First-principles data

* Ag, slab model of the (0001) surface, about 14 Å thick: PW91 electron work function 4.47 eV